Q: What does DFT (LDA) give for tetragonal hafnium titanium nitride (Hf4TiN5) [I4/mmm, tetragonal] (ε_biax = +0.5% in the (001) plane)?
A: The density of states within about 0.2 eV of the Fermi level is 0.351 states/eV per atom, the energy relative to the unstrained cell is 1.396 meV/atom and the mean in-plane stress, positive in tension is 3.700 GPa.